{"formula": "strontianite (SrCO3)", "sg": "Pnma", "xc": "r²SCAN+rVV10", "bulk modulus B_0 [GPa]": 69, "measured": "bulk modulus 58 GPa (strontianite, diamond-anvil direct volume measurement)"}
{"formula": "MoW6", "sg": "R-3", "xc": "r2SCAN", "average volume per atom [Å^3/atom]": 15.9}
{"formula": "AgSrSb", "sg": "P63/mmc", "xc": "r2SCAN", "magnetic moment per atom [μB/atom]": 0.00}
{"formula": "Si8Te7Se", "sg": "R3m", "xc": "r²SCAN+rVV10", "average volume per atom [Å^3/atom]": 24.5}